[DFT-r2SCAN] monoclinic TiIn (P2₁/m): density of states within about 0.2 eV of the Fermi energy = 0.981 states/eV per atom, isotropically averaged Drude plasma energy = 3.538 eV, product of resistivity and electron mean free path, averaged over directions = 13.13 10⁻¹⁶ Ω m²
[DFT-r2SCAN] B2 CoGa (Pm-3m), +3% biaxial strain in the (111) plane, other dimensions held: density of states within about 0.2 eV of the Fermi energy = 0.693 states/eV per atom, average vF = 2.451 10⁵ m/s, E_strain = 28.78 meV/atom, direction-averaged in-plane stress σip (positive for tension) = 12.28 GPa
[DFT-PBEsol] tetragonal NiCu₂In (P4/mmm), with the lattice vectors of NiCu₂Al: density of states within about 0.2 eV of the Fermi energy = 0.428 states/eV per atom, average vF = 6.465 10⁵ m/s, maximum spin magnetic moment on a single atom = 0.000 Bohr magnetons, isotropically averaged Drude plasma energy = 7.201 eV, in-plane Drude plasma frequency = 7.582 eV, c-axis Drude plasma frequency = 6.370 eV
[WC] rhombohedral SrCaPt₃Zn (R3m), at a pressure of 5 GPa: density of states within about 0.2 eV of the Fermi energy = 0.271 states/eV per atom